Computed values

Crystal  Symmetry  Functional  Result
ScNi3Ga2  P63/mmc  PET-OMat-S (machine-learned potential)  Hill-averaged shear modulus GH 58.11 GPa; Young's modulus E in the Hill approximation 152.2 GPa; elastic tensor component C11 236.9 GPa; elastic tensor component C12 114.9 GPa; elastic tensor component C13 82.14 GPa; elastic tensor component C33 184.0 GPa
Ba4CuAuSi6  Fmm2  SevenNet-0 (machine-learned potential)  Hill-averaged shear modulus GH 18.85 GPa; Young's modulus E in the Hill approximation 50.28 GPa; isotropic Poisson ratio (VRH) 0.334; longitudinal wave velocity of the polycrystalline aggregate 3.813 km s⁻¹; polycrystalline transverse sound velocity 1.904 km s⁻¹; θD from the mean sound velocity 214.6 K
CoRu6Cu5  Immm  PET-OMat-S (machine-learned potential)  Hill-averaged shear modulus GH 62.28 GPa; Young's modulus E in the Hill approximation 169.4 GPa; isotropic Poisson ratio (VRH) 0.360; longitudinal wave velocity of the polycrystalline aggregate 5.192 km s⁻¹; polycrystalline transverse sound velocity 2.427 km s⁻¹; θD from the mean sound velocity 347.2 K
CaSiS3  Pm-3m  MACE-MPA-0 (machine-learned potential)  Hill-averaged shear modulus GH 32.03 GPa; Young's modulus E in the Hill approximation 83.22 GPa; elastic tensor component C11 121.2 GPa; elastic tensor component C12 42.90 GPa; elastic tensor component C44 28.01 GPa; isotropic Poisson ratio (VRH) 0.299
Y2SbTe  Fd-3m  MACE-MPA-0 (machine-learned potential)  Hill-averaged shear modulus GH 30.44 GPa; Young's modulus E in the Hill approximation 77.42 GPa; highest phonon frequency at q = 0 for the cell used in the calculation 165.1 cm⁻¹; E − E(R-3m ordering) -0.168 meV per atom; isotropic Poisson ratio (VRH) 0.272; longitudinal wave velocity of the polycrystalline aggregate 4.039 km s⁻¹
Cs2GaInI6  P4/mmm  MACE-MPA-0 (machine-learned potential)  Hill-averaged shear modulus GH 7.53 GPa; Young's modulus E in the Hill approximation 19.25 GPa; elastic tensor component C11 25.96 GPa; elastic tensor component C12 9.59 GPa; elastic tensor component C13 8.84 GPa; elastic tensor component C33 23.89 GPa
Pd2AuSn  P4/mmm  MACE-MPA-0 (machine-learned potential)  Hill-averaged shear modulus GH 31.15 GPa; Young's modulus E in the Hill approximation 86.27 GPa; elastic tensor component C11 164.5 GPa; elastic tensor component C12 109.3 GPa; elastic tensor component C13 105.7 GPa; elastic tensor component C33 151.9 GPa
CaCoF5  Immm  SevenNet-0 (machine-learned potential)  Hill-averaged shear modulus GH 24.78 GPa; Young's modulus E in the Hill approximation 63.43 GPa; highest phonon frequency at q = 0 for the cell used in the calculation 441.5 cm⁻¹; isotropic Poisson ratio (VRH) 0.280; longitudinal wave velocity of the polycrystalline aggregate 5.089 km s⁻¹; polycrystalline transverse sound velocity 2.813 km s⁻¹
Ca4SSe3  Cmmm  GGA-PBEsol  Hill-averaged shear modulus GH 36.27 GPa; Young's modulus E in the Hill approximation 88.94 GPa; isotropic Poisson ratio (VRH) 0.226; longitudinal wave velocity of the polycrystalline aggregate 5.322 km s⁻¹; polycrystalline transverse sound velocity 3.165 km s⁻¹
Zr3B2  P4/mbm  PET-OMat-S (machine-learned potential)  Hill-averaged shear modulus GH 63.68 GPa; Young's modulus E in the Hill approximation 165.2 GPa; elastic tensor component C11 232.0 GPa; elastic tensor component C12 95.42 GPa; elastic tensor component C13 95.47 GPa; elastic tensor component C33 191.3 GPa
In2GaYN4  Amm2  PET-OMat-S (machine-learned potential)  Hill-averaged shear modulus GH 47.91 GPa; Young's modulus E in the Hill approximation 126.5 GPa; isotropic Poisson ratio (VRH) 0.320; longitudinal wave velocity of the polycrystalline aggregate 5.534 km s⁻¹; polycrystalline transverse sound velocity 2.848 km s⁻¹; θD from the mean sound velocity 379.9 K
CrFe3  Pmmn  MACE-MPA-0 (machine-learned potential)  Hill-averaged shear modulus GH 66.65 GPa; Young's modulus E in the Hill approximation 166.2 GPa; isotropic Poisson ratio (VRH) 0.247; longitudinal wave velocity of the polycrystalline aggregate 4.857 km s⁻¹; polycrystalline transverse sound velocity 2.816 km s⁻¹; θD from the mean sound velocity 420.3 K
ScFeC2  Amm2  SevenNet-0 (machine-learned potential)  Hill-averaged shear modulus GH 46.63 GPa; Young's modulus E in the Hill approximation 126.7 GPa; isotropic Poisson ratio (VRH) 0.358; longitudinal wave velocity of the polycrystalline aggregate 6.641 km s⁻¹; polycrystalline transverse sound velocity 3.124 km s⁻¹; θD from the mean sound velocity 472.9 K
Mn4Hg2SeTe5  Cm  MACE-MPA-0 (machine-learned potential)  Hill-averaged shear modulus GH 12.63 GPa; Young's modulus E in the Hill approximation 34.26 GPa; isotropic Poisson ratio (VRH) 0.356; longitudinal wave velocity of the polycrystalline aggregate 3.180 km s⁻¹; polycrystalline transverse sound velocity 1.504 km s⁻¹; θD from the mean sound velocity 156.9 K
BaMn2F6  P-31m  PET-OMat-S (machine-learned potential)  Hill-averaged shear modulus GH 18.78 GPa; Young's modulus E in the Hill approximation 50.43 GPa; elastic tensor component C11 82.28 GPa; elastic tensor component C12 46.53 GPa; elastic tensor component C13 41.67 GPa; elastic tensor component C33 62.40 GPa
BaLaS2F  P4/nmm  PET-MAD-S 1.6+D3(BJ) (machine-learned potential)  Hill-averaged shear modulus GH 20.23 GPa; Young's modulus E in the Hill approximation 53.79 GPa; elastic tensor component C11 97.59 GPa; elastic tensor component C12 39.15 GPa; elastic tensor component C13 35.66 GPa; elastic tensor component C33 66.61 GPa
CdZn3S3Se  P3m1  Stillinger-Weber (force field)  Hill-averaged shear modulus GH 32.10 GPa; Young's modulus E in the Hill approximation 85.14 GPa; elastic tensor component C11 128.9 GPa; elastic tensor component C12 60.37 GPa; elastic tensor component C13 56.19 GPa; elastic tensor component C33 131.1 GPa
Y2CI2  P-3m1  BEEF-vdW  Hill-averaged shear modulus GH 15.38 GPa; Young's modulus E in the Hill approximation 38.98 GPa; elastic tensor component C11 104.6 GPa; elastic tensor component C12 29.21 GPa; elastic tensor component C13 5.20 GPa
Na2InAlS4  I-4  PET-OMat-S (machine-learned potential)  Hill-averaged shear modulus GH 12.38 GPa; Young's modulus E in the Hill approximation 33.02 GPa; elastic tensor component C11 61.04 GPa; elastic tensor component C12 26.00 GPa; elastic tensor component C13 29.36 GPa; elastic tensor component C33 30.25 GPa
CdAl2O4  P21/m  SevenNet-l3i5+D3(BJ) (machine-learned potential)  Hill-averaged shear modulus GH 54.01 GPa; Young's modulus E in the Hill approximation 142.8 GPa; isotropic Poisson ratio (VRH) 0.322; longitudinal wave velocity of the polycrystalline aggregate 6.277 km s⁻¹; polycrystalline transverse sound velocity 3.213 km s⁻¹; θD from the mean sound velocity 490.2 K
Li4NpO5  I4/m  GGA-PBEsol  Hill-averaged shear modulus GH 57.56 GPa; Young's modulus E in the Hill approximation 141.9 GPa; elastic tensor component C11 146.3 GPa; elastic tensor component C12 46.15 GPa; elastic tensor component C13 55.56 GPa; elastic tensor component C33 201.8 GPa
Cr5Fe  Cmmm  PET-OMat-S (machine-learned potential)  Hill-averaged shear modulus GH 105.1 GPa; Young's modulus E in the Hill approximation 265.1 GPa; isotropic Poisson ratio (VRH) 0.261; longitudinal wave velocity of the polycrystalline aggregate 6.533 km s⁻¹; polycrystalline transverse sound velocity 3.714 km s⁻¹; θD from the mean sound velocity 545.0 K
YMoN3  Ama2  PET-OMAD-S (machine-learned potential)  Hill-averaged shear modulus GH 60.19 GPa; Young's modulus E in the Hill approximation 156.6 GPa; isotropic Poisson ratio (VRH) 0.301; longitudinal wave velocity of the polycrystalline aggregate 6.361 km s⁻¹; polycrystalline transverse sound velocity 3.396 km s⁻¹; θD from the mean sound velocity 463.8 K
CsLuO2  R-3m  MACE-MPA-0 (machine-learned potential)  Hill-averaged shear modulus GH 50.79 GPa; Young's modulus E in the Hill approximation 127.9 GPa; elastic tensor component C11 190.3 GPa; elastic tensor component C12 55.48 GPa; elastic tensor component C13 36.15 GPa; elastic tensor component C33 166.4 GPa